Simulation summary

Si substituting for Hf, with H added, near the a-HfO<sub>2</sub>/a-InGaZnO<sub>4</sub> interface, z = 2.6 Å into amorphous HfO<sub>2</sub>, with z = 0 at interface 1
functional: r²SCAN
remark: one site in one model; includes a wider rearrangement of the stack; its depth differs with its charge; not checked against measurements
E<sub>b</sub>(H) referenced to H interstitial 5.6 Å inside a-HfO<sub>2</sub>, bound > 0, E<sub>F</sub> = midgap of a-InGaZnO<sub>4</sub>: 0.63 eV

HfN-on-HfN(100) thermal ALD (Hf/N-terminated starting surface, HfI4 pulse then (CH3)2NNH2 pulse), doses: 10 Pa for 2 s then 100 Pa for 10 s, with 5 s purges
functional: a mean-field microkinetic model on r2SCAN+rVV10//rev-vdW-DF2 (worse than guessing on published processes)
remark: this model missed its lab check; the model lacks some of a nitride's states, so a lack of growth may be false; no growth of HfN; that may be false, as this functional puts deposition too far uphill
net growth per cycle of hafnium at a deposition temperature of 100 °C: 0.00 atoms/nm²
net growth per cycle of nitrogen at a deposition temperature of 100 °C: 0.00 atoms/nm²
net growth per cycle of hafnium at a deposition temperature of 200 °C: 0.00 atoms/nm²
net growth per cycle of nitrogen at a deposition temperature of 200 °C: 0.00 atoms/nm²
net growth per cycle of hafnium at a deposition temperature of 300 °C: 0.00 atoms/nm²
net growth per cycle of nitrogen at a deposition temperature of 300 °C: 0.00 atoms/nm²